Calculated properties

Task: estimate the r2SCAN shifted to the HSE06 gap result for SnTl2K2O6 (space group C2/m).
Answer: refractive index n for 589 nm light polarised normal to (001) 1.92, index of refraction along a at a wavelength of 589 nm 2.09 and refractive index at 589 nm for light polarized along b 2.09

Task: estimate the r2SCAN+rVV10 shifted to the HSE06 gap result for C6H8CdN10O2 (space group Fdd2).
Answer: index of refraction along a at a wavelength of 589 nm 1.80, refractive index at 589 nm for light polarized along b 1.78 and refractive index along the c axis at 589 nm 1.54

Q: What does r2SCAN shifted to the HSE06 gap give for RbCsGeO2S (space group C2/m)?
A: The refractive index at 589 nm for light polarized along b is 1.72, the 589 nm index of refraction with vibration direction approximately normal to (100) is 1.79 and the refractive index at 589 nm at 5° to the c axis is 1.89.

Task: estimate the r2SCAN+rVV10 shifted to the HSE06 gap result for SnRbCsF4 (space group I4mm).
Answer: refractive index at 589 nm (E ⊥ c) 1.66 and refractive index along the c axis at 589 nm 1.60

Task: estimate the r2SCAN+rVV10 shifted to the HSE06 gap result for NiLa2SiI2 (space group P3m1).
Answer: refractive index at 589 nm (E ⊥ c) 3.37 and refractive index along the c axis at 589 nm 3.59

Q: What does r2SCAN+rVV10 shifted to the HSE06 gap give for UNa5Te5 (space group C2/m)?
A: The refractive index for 589 nm light polarised at an angle of 19° to the b-axis is 2.25, the refractive index at 589 nm at 51° to the c axis is 2.61 and the n (λ = 589 nm, E at 32° to a) is 2.67.

Q: What does r2SCAN shifted to the HSE06 gap give for Ir3Ca2O8 (space group C2/m)?
A: The refractive index for 589 nm light polarised at an angle of 6° to the b-axis is 2.42, the n (λ = 589 nm, E at 13° to a) is 2.07 and the refractive index at 589 nm at 33° to the c axis is 2.35.

Q: What does r2SCAN+U shifted to the HSE06 gap give for ReNiSrO6 (space group C2)?
A: The refractive index at 589 nm at 21° to the c axis is 2.19, the n (λ = 589 nm, E at 23° to a) is 2.48 and the refractive index at 589 nm for light polarized along b is 2.54.

Task: estimate the r2SCAN+rVV10 shifted to the HSE06 gap result for USr2Na3S6 (space group C2/m).
Answer: refractive index (589 nm, nearly ⊥ ab plane) 2.18, refractive index at 589 nm for light polarized along b 2.23 and n (λ = 589 nm, E at 4° to a) 2.24

Q: What does r2SCAN shifted to the HSE06 gap give for magnesium selenite (space group Pnma)?
A: The index of refraction along a at a wavelength of 589 nm is 1.82, the refractive index at 589 nm for light polarized along b is 2.00 and the refractive index along the c axis at 589 nm is 2.00.

Q: What does r2SCAN+rVV10 shifted to the HSE06 gap give for Sn2CdO2BrCl (space group Cm)?
A: The refractive index n for 589 nm light polarised normal to (001) is 2.22, the refractive index at 589 nm for light polarized along b is 2.31 and the index of refraction along a at a wavelength of 589 nm is 2.39.

Task: estimate the r2SCAN+U shifted to the HSE06 gap result for Cr2(SO4)3 (space group R-3).
Answer: refractive index at 589 nm (E ⊥ c) 1.75 and refractive index along the c axis at 589 nm 1.74